La3Pd6Zn2Al, (10-10)-cut slab, about 10 Å thick (on the ordered crystal's own axes), with Y for the outermost La; AM05 (remark: doubtful: the cells may differ in a second way, such as a distortion that only some of them made, so their differences needn't come from the stated change); work function φ: 3.71 eV
PtNi3 (100) surface (I4/mmm), 3.6 Å film; r²SCAN+rVV10; work function φ: 5.25 eV